First-principles data

Compound  Case  Theory  Remark  Result
surface reaction CH$_{3}$CH$_{2}$OH_ads → CH$_{3}$CH$_{2}$O_ads + H_ads on Mo(110) with 2.7 × 10¹⁴ cm⁻² of preadsorbed CH$_{2}$CHCH$_{2}$  1.12 nm² surface supercell  harmonic transition-state theory on RPBE//rev-vdW-DF2  the reactant is unbound in this method, so this means little  decadic logarithm of the forward rate coefficient in s⁻¹ at 200 °C 11.2; decadic logarithm of the forward rate coefficient in s⁻¹ at 300 °C 11.5; decadic logarithm of the forward rate coefficient in s⁻¹ at 400 °C 11.8
reaction N2H4* → 2 NH2* on Ir(111) precovered with 2.5 Me-amd per nm²  1.61 nm² cell, Me-amd: N,N'-dimethylacetamidinate  harmonic transition-state theory on rev-vdW-DF2  this method missed its lab check on clean surfaces' barriers  decadic logarithm of the forward rate coefficient in s⁻¹ at 200 °C 9.0; decadic logarithm of the forward rate coefficient in s⁻¹ at 300 °C 9.6; decadic logarithm of the forward rate coefficient in s⁻¹ at 400 °C 10.0; log10 of the reverse rate constant in s⁻¹ at 300 °C, per site at unit coverages 1.1
the reaction Al(CH3)* → Al* + CH3* on Al/Ni-terminated NiAl(110) precovered with 5.3 Al(CH3) per nm²  0.94 nm² cell  harmonic transition-state theory on RPBE//rev-vdW-DF2  -  decadic logarithm of the forward rate coefficient in s⁻¹ at 200 °C -9.9; decadic logarithm of the forward rate coefficient in s⁻¹ at 300 °C -6.0; decadic logarithm of the forward rate coefficient in s⁻¹ at 400 °C -3.3; log10 of the reverse rate constant in s⁻¹ at 300 °C, per site at unit coverages 7.5
the reaction BH3* + Cl* → BH2* + HCl* on Rh(211) precovered with 5.6 Cl per nm²  1.07 nm² cell  harmonic transition-state theory on rev-vdW-DF2  this method missed its lab check on clean surfaces' barriers; the layer rearranges into a higher form than its reference, and a lower one may exist  log10 of the forward rate constant in s⁻¹ at 200 °C, per site at unit coverages 5.4; log10 of the forward rate constant in s⁻¹ at 300 °C, per site at unit coverages 6.9; log10 of the forward rate constant in s⁻¹ at 400 °C, per site at unit coverages 7.9; log10 of the reverse rate constant in s⁻¹ at 300 °C, per site at unit coverages 7.4